Hf$_{6}$CdBi$_{2}$ in P$\bar{6}$2m, #189 by r2SCAN → density 13.05 g/cm³, mean distance to the nearest neighbour 2.906 Å, lattice constant a 7.751 Å, lattice constant c 3.917 Å, mean distance from the Cd site to its 6 nearest neighbours 2.750 Å
ZnCl2, sheet by PBEsol+U → lowest optical phonon at the zone centre (negative if imaginary) 128.8 cm⁻¹
Ti$_{2}$Fe$_{3}$Al in P4/mmm, #123 by PBEsol → volume 12.2 Å³ per atom
SrAgAs in I41md by HSE06 → calculated smallest direct gap 0.491 eV, shear modulus (Hill average) 24.23 GPa, Young's modulus (Hill average) 63.13 GPa, energy relative to the P-6m2 structure 19.04 meV/atom, Poisson's ratio (Hill average) 0.303, longitudinal speed of sound in a polycrystal 3.837 km/s
Rh8Cu in I4/mmm by SevenNet-l3i5 (machine-learned potential) → volume 14.0 Å³ per atom
Ge$_{3}$Si in P2$_{1}$/m, #11, ε$_{biax}$ = +2% in the (001) plane, all other strains zero by r2SCAN (remark: doubtful: the gap is so narrow that the bands may be crossed or inverted) → calculated band gap 0.10 eV
MgGeF6 in P-31c by SevenNet-0 (machine-learned potential) → shear modulus (Hill average) 34.97 GPa, Young's modulus (Hill average) 80.86 GPa, elastic constant C11 68.11 GPa, elastic constant C12 11.54 GPa, elastic constant C13 23.57 GPa, elastic constant C33 115.5 GPa
NbPt2Se5Te in P3m1 by r²SCAN-L (remark: doubtful: it includes the strain energy of another functional's geometry) → energy of formation -0.48 eV per atom
PtNb$_{2}$Se$_{6}$ in C2/m, #12, P = 3 GPa by rev-vdW-DF2 → density of states within about 0.2 eV of the Fermi level 0.215 states/eV per atom
AuNaS in Cmcm, #63 by PBEsol → volume 22.7 Å³ per atom
InCuTiCl$_{6}$ in P312, #149 by WC → calculated smallest direct gap 0.516 eV
IrAgS4 in P2/m by PBE0 → calculated smallest direct gap 1.695 eV
TaNbMo$_{8}$ in P4/m, #83, -0.5% isotropic strain within the (100) plane by r2SCAN → volume 16.0 Å³ per atom
Hf$_{3}$Si$_{2}$GeN$_{8}$ in Cm, #8, P = 10 GPa by HSE06 (remark: doubtful) → hole mass (harmonic mean over directions) 0.801 m_e
CaMnAl6 in P4/mmm by PBEsol → density of states within about 0.2 eV of the Fermi level 0.480 states/eV per atom, largest spin moment on one atom 2.292 μB, magnetocrystalline anisotropy (positive for an easy axis) -0.025 meV/atom, magnetocrystalline anisotropy per volume (positive for an easy axis) -0.210 MJ/m³, orbital moment of the most magnetic element 0.024 μB
Mn$_{2}$Au$_{5}$ in C2/m, #12, treated as non-magnetic by PBEsol → density of states within about 0.4 eV of the Fermi level 1.107 states/eV per atom, energy relative to the ferromagnetic start 1224 meV per Mn atom